Simulation summary

According to r2SCAN ΔSCF, the O$_\text{i}$–In$_\text{Ga}$ complex in monoclinic Ga$_{2}$O$_{3}$ (charge -2, on the O site with 3 Ga at 1.84 to 1.94 Å and the Ga site with 6 O at 1.94 to 2.07 Å, atom: O with 2 Ga at 1.93 to 1.95 Å, 1 In at 2.16 Å and 2 O at 2.40 to 2.46 Å, part of the defect) (remark: such values missed their lab check) has an O 1s BE shift referenced to the mean over O sites in the pristine host of -2.41 eV, an initial-state term of ΔE$_{B}$(O 1s) (reference: mean over O sites in the perfect lattice) of -2.16 eV and a final-state relaxation contribution to the O 1s BE shift from the perfect-lattice O site average of -0.25 eV.

According to CCSD(T)//ωB97X-D3(BJ), the gas-phase dissociative electron attachment e⁻ + GaCpMe2 → GaCpMe⁻ (rearranged) + CH3 (remark: not checked against measurements) has a thermochemical threshold at 0 K of 1.46 eV.

According to rev-vdW-DF2//r2SCAN+rVV10, the reaction Sc* + 3 F* + 2 C2H6(g) → Sc vacancy + ScF(C2H5)2(g) + 2 HF(g) at a top Sc atom (originally bonded to 5 F) on five-coordinate site of ScF$_{3}$(100) (lateral cell area of 1.62 nm²) (remark: r2SCAN+rVV10 missed its lab check on which materials etch; includes a rearrangement of the surface; the vacancy's form may be peculiar to r2SCAN+rVV10) has an overall reaction energy per removed atom of 10.21 eV.

According to transition-state theory on r2SCAN+rVV10, a single Sn adatom on Cu(100) (remark: this method missed its lab check on barriers) has a per-path rate constant for hopping in the lowest-barrier direction at 25 °C of 8800 s⁻¹, a per-path rate constant for hopping in the lowest-barrier direction at 100 °C of 430000 s⁻¹, a per-path rate constant for hopping in the lowest-barrier direction at 250 °C of 3.7e+07 s⁻¹ and a per-path rate constant for hopping in the lowest-barrier direction at 400 °C of 4.4e+08 s⁻¹.

According to HSE06-D3(BJ)//r2SCAN+rVV10, the ligand transfer F* + Ga(NMe2)3 → NMe2* + GaF(NMe2)2, which hands NMe2 to a top Si atom (originally bonded to 3 O and 1 F) on α-cristobalite SiO$_{2}$(101) with an F coverage of 4.9 nm⁻² (lateral cell area of 1.63 nm²) (remark: r2SCAN+rVV10 missed its lab check on barriers; a lower path may exist) has a reaction barrier with respect to the adsorbed reactant of 0.34 eV, a transition-state energy relative to the separated reactants of -0.27 eV, a barrier for the reverse step, starting from the adsorbed products of 0.53 eV and a maximum energy climb along the path through desorption, from any state to a later one of 0.68 eV.

At the r2SCAN ΔSCF on r2SCAN+rVV10 geometries level, a C atom (bonded to H and 2 C; one of 3 alike) of intact adsorbed pyridine on bare anatase TiO2(101) (coverage 0.86 per nm²) shows a binding energy E$_{b}$ of the carbon 1s level with respect to the vacuum level of the surface without adsorbates (calibrated to one measured line) of 290.88 eV.

At the r2SCAN-D4//ωB97X-D3(BJ) level, gaseous BH(iPr)2 (name: diisopropylborane) shows an adiabatic ionization energy (AIE) of 8.56 eV.

At the BEEF-vdW on rev-vdW-DF2 geometries level, an ordered monolayer of the alcohol C10H5F17O (R-OH → RO* + ½ H2, R = 1H,1H,2H,2H-perfluorodecyl) on bare Au(111) surface (molecules packed at 2.75 per nm², 1 to a cell) (remark: this kind of calculation missed its lab check; such changes were mostly too negative; without the herringbone reconstruction) shows a coating-induced work function change of 0.74 eV.

According to DFT (r2SCAN), the Y$_\text{Zr}$–N$_\text{O}$ complex in HfZrO$_{4}$ in No. 7 (chemically ordered alloy, most stable configuration at every charge state) (remark: the supercell may bias an open shell's anisotropy; not checked against measurements) has a rate of change of the formation energy with equibiaxial tensile strain in (001), charge +1, Fermi level at the top of the valence band of -191 meV/% and a strain derivative of the defect formation energy under uniaxial tension along [100], charge state +1, Fermi level at the VBM of -11 meV/%.

According to r2SCAN on HSE06 geometries, C on O's site next to Lu on Hf's site in monoclinic HfO2 in P21/c (charge +2, spin 1/2, on the O site with 3 Hf at a mean 2.08 Å, about C1 symmetry, nucleus: O with 1 C at 1.41 Å and 3 Hf at 2.22 to 2.53 Å, 1.41 Å from the atom with the most spin) (remark: in a test radical the isotropic part was over 25% off the all-electron value) has a ¹⁷O hyperfine coupling (A$_{xx}$ + A$_{yy}$ + A$_{zz}$)/3 of -18.1 MHz and a ¹⁷O dipolar hyperfine coupling T (A∥ = a$_{iso}$ + 2T) of -13.6 MHz.

According to ωB97M-V//r2SCAN+rVV10, the ligand transfer F* + GaCl3 → Cl* + GaFCl2, which hands Cl to a top La atom (originally bonded to 9 F) on (0001) LaF$_{3}$ (lateral cell area of 1.33 nm²) (remark: r2SCAN+rVV10 missed its lab check on barriers; a higher saddle may lie on the way; a lower path may exist) has a reaction barrier with respect to the adsorbed reactant of 1.08 eV, a transition-state energy relative to the separated reactants of -0.67 eV and a barrier for the reverse step, starting from the adsorbed products of 0.32 eV.

According to DFT (r2SCAN), Si on Ga's site next to a vacancy of Ga in InGaZnO4 in P2/m (with its cations ordered, net spin 1 μB at charge -1 and 0 μB at charge -2, in a metastable form at charge -1) (remark: one charge is never the lowest (negative U); such barriers missed their lab check, and real ones can be far lower) has an E$_{b}$,n (classical, CC diagram, q = -1 before capture) of 0.11 eV, a Marcus barrier for electron capture in charge state -1 of 0.17 eV and a Marcus barrier height for hole trapping at the defect with charge -2 of 0.04 eV.

According to DFT (r2SCAN), Ru diffusion along the coincidence interface of Cu(111) with Ta-terminated WC-type TaN(0001) (matched at 4:3 surface cells, rotated by 30°, TaN strained by -0.6% and -0.6%) (remark: this method missed its lab check; an idealized interface; may depend on the cell's width) has a vacancy-mediated migration barrier of substitutional Ru on Cu sites along [$\bar{1}$01], as an Ru–vacancy pair of 1.15 eV and a vacancy-mediated migration barrier of substitutional Ru on Cu sites along [1$\bar{2}$1], as an Ru–vacancy pair of 1.15 eV.

At the r2SCAN on HSE06 geometries level, the F$_\text{O}$–F$_\text{O}$ complex in monoclinic ZrO$_{2}$ (charge +1, spin 1/2, on the O site with 3 Zr at a mean 2.09 Å and the O site with 3 Zr at a mean 2.09 Å, about C1 symmetry, nucleus: F with 3 Zr at 2.20 to 2.29 Å and 1 O at 2.49 Å, part of the defect, 2.21 Å from the atom with the most spin) (remark: in a test radical the isotropic part was over 25% off the all-electron value) shows a ¹⁹F isotropic hfc constant of 4.37 MHz and a ¹⁹F dipolar hyperfine coupling T (A∥ = A$_{iso}$ + 2T) of 7.55 MHz.

At the rev-vdW-DF2//r2SCAN+rVV10 level, the reaction SiHCl2* → SiCl2* + H* (decomposition of an adsorbed fragment; the group's H moves to a surface Si atom that is three or more bonds from its site, and its Si atom bonds to a surface Si atom that is two bonds from its site) at the two atoms of one dimer (Si-SiHCl2 and Si-H) on Si(001) 2×1 surface without co-adsorbates (2.36 nm² slab cell) (remark: r2SCAN+rVV10 missed its lab check on barriers; a lower path may exist; the reference surface relaxed to a lower form) shows an activation energy barrier (E$_{a}$) of 1.41 eV.

According to r2SCAN on r2SCAN+rVV10 geometries, a C atom (in C4F3; bonded to F and 2 C) of reacted hexafluorobutadiene (split into 3 × F (on Al) and C4F3 (on Al and N)) on clean (10$\bar{1}$0) surface of AlN (θ = 1.08 nm⁻²) (remark: other products may be lower) has an atoms-in-molecules (AIM) charge on C in the ground state of 0.59 e, a C Bader charge (core-hole state, incl. hole charge) of -0.51 e and an increase in the adsorbate's Bader electron population with the core hole (an overestimate of the charge transfer) of 0.41.

According to DFT (r2SCAN), vacancy-mediated migration of Ge in RuTi in No. 221 (on the Ti sublattice, in a pair with one Ti vacancy) has a Bader atomic charge of germanium in the transition-state configuration of -0.01 e, a magnetic moment of Ge at the transition state of 0 μ_B, a transition-state relaxation volume of -3.1 Å^3, a nearest germanium-ruthenium distance at the transition state of 2.63 Å and a nearest germanium-titanium distance at the transition state of 3.00 Å.

At the hybrid DFT (HSE06) level, oxygen interstitial (O_i) in amorphous In-Zn oxide with In:Zn = 2:1 (E$_{F}$ − E$_{CBM}$ = 0, Δμ = 0 with respect to ½O$_{2}$) (remark: a learned potential made the glass; not checked against measurements, and a related check on crystals missed) shows a site-to-site variation (standard deviation) of ΔH$_{f}$ for the defect with charge -2 of 0.28 eV.

According to HSE06 ΔSCF, a Si atom (bonded to 3 O at 1.58 to 1.60 Å and 1 H at 1.60 Å; bonded to the added H; 1.9 Å into the amorphous SiO2 from the interface at the Ga face (0001) of GaN) at an O vacancy with added H (charge +1; 0.9 Å into the amorphous SiO2 from the interface at the Ga face (0001) of GaN) in a stack of polar-oriented GaN with SiO$_{2}$ overlayers (remark: atoms' shifts narrowly missed their lab check; one small model of the interface; the frozen core made Si's shifts 12% too large in test molecules) has a ΔE$_{B}$(Si 2p) relative to the same atom in the defect-free system of 0.79 eV.

At the r2SCAN+rVV10 level, Al(111) with adsorbed W(CO)$_{6}$ and no other surface species or termination layer (coverage 0.91 per nm², reacted: split into WC6O5 (on Al) and O (on Al), 1 C-O bond opened) (remark: this method missed its lab check; other products may be lower) shows an energy change on reactive adsorption of the gas-phase molecule (negative if exothermic) of -3.04 eV.

At the r2SCAN with half a core hole level, an O atom (neighbours In at 2.15 Å (which has 6 O), In at 2.15 Å (5 O), Zn at 2.19 Å (4 O), In at 2.20 Å (5 O)) in amorphous InZnO_x (In/Zn = 1/1) (defect-free quenched configuration #6, spectral broadening 1 eV, measured ZnO peak used as the energy calibration standard) (remark: such values missed their lab check; a learned potential made the glass) shows an O K-edge absorption onset at a cross section of 0.25 Mb of 530.78 eV, an intensity-weighted mean energy of the O K-edge absorption (528–548 eV) of 538.24 eV, a X-ray absorption peak energy E$_{p}$ (O K edge, 1st of 4 peaks) of 532.5 eV, an O K-edge NEXAFS peak energy (2nd peak out of 4) of 533.9 eV, an energy of the 3rd of 4 absorption maxima at the oxygen K edge of 538.3 eV and an O K-edge XANES peak energy (peak 4 of 4) of 547.1 eV.

According to hybrid DFT (HSE06), an O interstitial near where HfO$_{2}$ meets the (0001) face of GaN (4.4 Å on the HfO$_{2}$ side of interface 2 (N-face GaN(000$\bar{1}$)/a-HfO$_{2}$), bonded to 3 Hf + 1 O at charge 0 and to 4 Hf at charge -2) (remark: one site in one model) has a net magnetic moment (spin only) in charge state -1 of 1 μ_B, a d(O–Hf), shortest bond of the O atom, q = -1 of 2.044 Å, a partial charge of the oxygen atom from intrinsic atomic orbitals, charge state -1 of -0.64 e and a highest Hirshfeld atomic spin density, on O, q = -1 of 0.58 μ_B.

At the DFT (r2SCAN) level, an O atom (bonded to 1 In and 2 Ga; 3.46 Å from the defect) at an O vacancy (charge +2; the missing O was bonded to 1 In and 2 Ga; nearest metals Ga at 1.9 Å, Ga at 2.1 Å, In at 2.4 Å, In at 3.4 Å and In at 3.6 Å) in amorphous In-Ga oxide (In:Ga = 1:1) (remark: not checked against measurements; a learned potential made the glass; without the cell's charged background, about 0.2 eV higher per unit of positive charge; with the core hole its sign may differ) shows an initial-state contribution to the O 1s binding energy shift from the average over O atoms in the defect-free film of 0.02 eV and an O 1s binding energy shift in the initial-state approximation, relative to the same atom without the defect of 0.24 eV.

According to harmonic transition-state theory on rev-vdW-DF2, Al(CH$_{3}$CH(CH$_{2}$)CH$_{3}$)3* → Al(CH$_{3}$CH(CH$_{2}$)CH$_{3}$)2* + CH$_{3}$CH(CH$_{2}$)CH$_{3}$* over NiAl(110), Al/Ni-terminated, at 7.3 preadsorbed CO per nm² (simulation cell of 1.64 nm² in the surface plane) (remark: this method missed its lab check on clean surfaces' barriers; the barrier may be far too high, as the top wasn't joined to the reactant; any barrier to entering the layer is left out; no saddle, as the path falls straight to the products; may be too fast, as any rise to the separated fragments isn't counted) has a log10 of the reactive uptake coefficient at 300 °C, excluding site blocking by the layer of -9.0.

At the HSE06 on r2SCAN geometries level, an In atom (bonded to 5 O; 3.02 Å from the defect) at an O vacancy holding one H (charge +1; as H on metal; the missing O was bonded to 1 In and 2 Ga; nearest metals Ga at 1.7 Å, Ga at 2.2 Å, In at 2.3 Å, In at 3.0 Å and Zn at 3.4 Å) in amorphous indium gallium zinc oxide with an atomic ratio of In:Ga:Zn = 2:1:1 (remark: such values missed their lab check, which had only other elements; a learned potential made the glass; the sign means little, as η is near 1) shows a ¹¹⁵In quadrupole coupling C_Q (eQV_zz/h) of -202 MHz.

According to hybrid DFT (HSE06), the Y$_\text{La}$–N$_\text{O}$ complex in hexagonal La$_{2}$O$_{3}$ (charge 0, spin 1/2, on the O site with 6 La at a mean 2.73 Å, about Cs symmetry, nucleus: O with 4 La at 2.36 to 2.45 Å, 5.01 Å from the atom with the most spin, mean of 2 alike) has a ¹⁷O hyperfine coupling (A$_{xx}$ + A$_{yy}$ + A$_{zz}$)/3 of -2.25 MHz, a ¹⁷O dipolar hyperfine coupling T (A∥ = a$_{iso}$ + 2T) of -1.13 MHz, an e²qQ/h for ¹⁷O of -0.54 MHz, a η of 0.14, a site spin magnetisation (Voronoi-cell integration) of 0.006 electrons and a p-projected spin magnetization within the atom's PAW sphere of 0.005 electrons.

According to rev-vdW-DF2//r2SCAN+rVV10, the reaction YH2* + F* + SiH4(g) → YH3* + SiH3F(g) at a top Y atom (originally bonded to 3 O and 3 F) on fluorinated Y$_{2}$O$_{3}$(111) surface of the bixbyite phase at a F coverage of 3.1 nm⁻² (lateral cell area of 1.94 nm²) (remark: not checked against measurements) has a reaction energy ΔE for taking up the ligand of 1.27 eV.

At the r2SCAN+rVV10 level, the reaction O-AlEt2* + OH → O-AlEt(OH)* + Et (ligand's substitution by a radical; following O-H* + AlEt3 → O-AlEt2* + C2H6; the grafted Al is bonded to one O and one OH of the surface) on OH-terminated α-Al$_{2}$O$_{3}$(0001) with a bridging-OH coverage of 15.3 per nm² (1.37 nm² slab cell) shows a zero-point vibrational energy (ZPVE) correction to the reaction energy between separated reactants and separated products of -0.01 eV.

According to binary-encounter-Bethe (BEB) theory on Hartree-Fock orbitals with an ωB97M-V threshold, gaseous V(NH2)4 (name: tetraamidovanadium) (remark: not checked against measurements; its ionization threshold is unsure) has a total electron ionization cross section at 8 eV of 0.0103 Å², a total electron ionization cross section at 10 eV of 0.106 Å², a total electron ionization cross section at 12 eV of 0.746 Å² and a total electron ionization cross section at 15 eV of 2.10 Å².

According to RPBE on PBEsol geometries, substitutional Ru (Nb site) at the mixed-character 1/2⟨111⟩ dislocation with 71° between line and Burgers vector in Nb in No. 229 (slip vector 1/2⟨111⟩ on (110), line sense along ⟨111⟩, one defect per 8.5 Å of dislocation length) (remark: the same calculation in r2SCAN missed its lab check in other metals) has a defect–dislocation binding energy, positive for attraction of 0.18 eV.

According to LC-ωPBE-D3(BJ)/SMD//B3LYP-D4, the aqueous cleavage of the Si-Ge bond of Si(OH)F2-GeH3 (a cluster model of SiGe) by water (3 further explicit waters, in pure water, associative path) (remark: this method missed its lab check; the change with temperature is unreliable; ωB97M-V's barriers for Ge and SiGe are far above those from measured etch rates) has a decadic logarithm of the Eyring–Polanyi rate per bond in s⁻¹ at 80 °C in neat water of -1.4 and a decadic logarithm of the Eyring–Polanyi rate per bond in s⁻¹ at 160 °C in neat water of -0.3.

At the ωB97M-V//ωB97X-D3(BJ) level, gaseous AsMe2(NEt2) (name: (diethylamino)dimethylarsine) (remark: not checked against measurements) shows a vertical ionization energy of 7.83 eV and an adiabatic ionization energy (AIE) of 7.16 eV.